r2SCAN gives an O atom (bonded to 1 In and 2 Ga; 3.33 Å from the defect) at an O vacancy holding one H (charge -1; as H on metal; the missing O was bonded to 2 In, 1 Ga and 1 Zn; nearest metals Zn at 1.9 Å, Ga at 2.0 Å, In at 2.6 Å, In at 2.8 Å and Ga at 3.2 Å) in underdense amorphous InGaZnO4 of density 5.53 g/cm³ (remark: such values missed their lab check; a learned potential made the glass; metals trap two of the electrons, and in HSE06 such forms are almost never as stable as charge +1) a C_Q (e²qQ/h) of ¹⁷O of 4.78 MHz and a quadrupolar asymmetry parameter ηQ of 0.81.